DFT results

- hydrogen interstitial (H_i) in low-density amorphous InGaZnO4, density 4.75 g/cc, 168-atom cell, configuration 6, Fermi energy at the conduction band edge, ½H2 reference: HISS (remark: a learned potential made the glass; the activation energy is too high, to judge by measurements) sum of the lowest formation energy and the long-range migration barrier, charge +1 0.88 eV
- an O vacancy in amorphous In-Zn oxide (In:Zn = 1:2), 156-atom sample no. 7, Fermi level at the conduction band minimum, against ½O2: r2SCAN (remark: a learned potential made the glass; not checked against measurements) sum of the lowest formation energy and the long-range migration barrier, charge +2 2.40 eV